Computed values

compound	case	functional	remark	result
gaseous Pt(CO)2(SMe2)	name: dicarbonyl(dimethyl sulfide)platinum	B2GP-PLYP-D3(BJ)//ωB97X-D3(BJ)	not checked against measurements	IE_v 8.26 eV; adiabatic ionization potential 7.51 eV; E(neutral) − E(anion) with both at the neutral equilibrium geometry 0.29 eV; EA_adiab 0.48 eV; anion VDE 0.63 eV
amorphous In-Ga-Zn oxide (In:Ga:Zn = 1:1:4)	O atom (bonded to 1 Ga and 3 Zn at 1.85 to 2.10 Å) (the lower in coupling of 2 such), defect-free, quenched sample 1	LAK on r²SCAN geometries	such values missed their lab check; a learned potential made the glass	¹⁷O quadrupolar coupling constant C_Q -1.79 MHz
F-covered amorphous Al2O3 (7.2 F atoms/nm²)	reaction AlBr* + F* + HBr(g) → AlBr2* + HF(g) at a top Al atom (originally bonded to 2 O and 2 F), 1.11 nm² supercell	rev-vdW-DF2//r²SCAN+rVV10	not checked against measurements; a state may be metastable; one patch of a glass that a learned potential made; the surface is metastable, as it has a lower form	ΔE_uptake of the ligand 0.34 eV
non-polar orthorhombic HfO2 (space group Pbcn) co-doped with 6.25 cat.% In and 6.25 cat.% Nb	cell and ions relaxed to zero stress, single Hf28In2Nb2O64 SQS cell	r²SCAN+rVV10	not checked against measurements	short lattice constant of the pseudocubic cell 4.894 Å; median of the three pseudocubic lattice parameters 5.200 Å; maximum pseudocubic lattice parameter 5.720 Å
amorphous InGaZnO4 of low density (5.53 g/cm³)	O atom (bonded to 2 In, 1 Ga and 1 Zn; 3.28 Å from the defect) at interstitial H (charge -1; as a hydroxyl; nearest metals Zn at 2.4 Å, Zn at 2.6 Å, In at 2.8 Å, Zn at 3.2 Å and In at 3.3 Å)	r2SCAN meta-GGA	not checked against measurements; a learned potential made the glass; metals trap two of the electrons, and in HSE06 such forms are almost never as stable as charge +1; without the cell's charged background, about 0.2 eV higher per unit of positive charge; with the core hole its sign may differ	initial-state O 1s core-level shift (CLS) from the mean O binding energy in the defect-free film 0.34 eV; ΔE_B(O 1s, initial state) with respect to the same site in the defect-free cell 0.16 eV
wurtzite AlN doped with 41.7% Sc on the cation sites	(0001) thin film under -2% biaxial strain, one quasirandom Al28Sc20N48 supercell, monodomain state	DFT-LDA	not checked against measurements	d33,f (clamped film, out-of-plane) 12.44 pm/V
NH2 + O → NH + OH reaction with all species adsorbed on Ru(10-15)	-	r²SCAN+rVV10//rev-vdW-DF2	not checked against measurements	reaction energy E_rxn, non-interacting separate adsorbates 0.34 eV
Si-alloyed polar Pca2₁ ZrO2 with Si on 6.25% of cation sites	(111) film, biaxial strain ε = +1%, one Zr30Si2O64 quasirandom cell, lowest-lying unconstrained +P to −P path found, 32 f.u.	r²SCAN+rVV10	the polar phase is strongly distorted	volume per cation site (TS) 34.03 Å³; calculated band-gap energy (at the transition state) 4.44 eV
reaction TaF5(PH3)(g) + e⁻ → TaF5⁻(g) + PH3⁺(g) + e⁻	-	B2GP-PLYP-D3(BJ)//ωB97X-D3(BJ)	not checked against measurements	E_th (thermochemical, 0 K) 9.27 eV
W(110)-(2×1)-O (0.5 ML, threefold hollow sites)	reaction Hf(NMe2)4 → C8H23HfN4* + H* (by C-H scission, on the surface's metal atoms; Hf(NMe2)4 = tetrakis(dimethylamido)hafnium), A = 1.13 nm², P = 10 Pa	transition-state theory on r²SCAN+rVV10	this method missed its lab check on sticking probabilities; the adsorbed molecule has a nearly broken bond; with estimated vibrations	E_a(from adsorbed state, 250 °C) in the Arrhenius rate law 0.64 eV; log10 of the attempt frequency for reaction from the adsorbed state in s⁻¹ at 250 °C 13.1; log10 of the rate constant from the adsorbed state in s⁻¹ at 250 °C 6.9
(2×1) Si(100) with H on every dimer atom, one each	etch step (*Si)2(*SiH)SiCl + Cl(g) → Si-Cl-Si, with the radical bridging the two atoms whose bond has parted (Cl• breaking the Si-Si dimer bond), 1.18 nm² supercell	r²SCAN+rVV10	not checked against measurements; its electronic state is in doubt; without the halogen atom's spin-orbit coupling	reaction energy with the separated reactants as the zero of energy -1.63 eV
bare Mo(110) surface	N atom (bonded to 2 C, and to Mo of the surface) of intact adsorbed pyridine, surface coverage 0.89 nm⁻²	r²SCAN ΔSCF on r²SCAN+rVV10 geometries	not checked against measurements	core-level N 1s binding-energy shift (relative to N bonded to 2 C in gaseous pyridine, after adding the adsorbate-free surface's work function) -1.92 eV; initial-state part of the N 1s shift (relative to N bonded to 2 C in gaseous pyridine, after adding the adsorbate-free surface's work function) 1.39 eV; final-state (screening) part of the N 1s shift (relative to N bonded to 2 C in gaseous pyridine, after adding the adsorbate-free surface's work function) -3.31 eV
the reactant complex of the gas-phase reaction MoH2Cp2 + SiH3NHSiH3 → MoH(N(SiH3)2)Cp2 + H2	singlet; second reactant: a molecular model of an imide bridge; surface modeled: silicon nitride	ωB97X-D3(BJ)	-	S_rel (298 K, 1 bar, separated reactants as zero) -162.1 J/(mol K); Hirshfeld fragment charge (first reactant) 0.10 e
the gas-phase ligand exchange Ni(CH2CHCH2)Cp + Si2H6 → NiHCp + CH2CHCH2SiH2SiH3	-	PW6B95-D3(BJ)//ωB97X-D3(BJ)	not checked against measurements; the saddle lies below the separated products	activation enthalpy at 298 K relative to the separated reactants on the triplet surface 92.1 kJ mol⁻¹
vacuum-separated HfO2 (112) slab containing 8 cation planes and constructed from the tetragonal structure (space group P42/nmc)	(a, b, c) = (3.6, 3.6, 5.2) Å for indexing, 2:1 Cl-for-O exchange on both faces, 1 O replaced per face per 36 Å² cell	one-shot HSE06 on r²SCAN+rVV10 orbitals and geometries	not checked against measurements; it may have no barrier to the lower form; only metastable; the k-mesh can miss a band edge	bulk-referenced electron affinity (average of the two surfaces) 3.92 eV
neutral Zn atom interacting with a second neutral Zn atom in vacuum	lowest state found, φ defined by V(r) = (Z_1Z_2e²/4πε_0r)φ(r)	scalar-relativistic r²SCAN	not checked against measurements	screening function at r = 1.2 Å 0.00363; screening function at r = 1.3 Å 0.00253; screening function at r = 1.4 Å 0.00179; screening function at r = 1.5 Å 0.00127; screening function at r = 1.6 Å 0.000894; screening function at r = 1.8 Å 0.000442